Simulation summary

Within r²SCAN+rVV10, NeWS₂ [P-6m2, no. 187] is found to have a formation energy from the elements of -0.68 eV/atom. NaCa5TaO8 [Immm] was studied in DFT (r2SCAN), where its formation energy from the elements equals -3.13 eV/atom.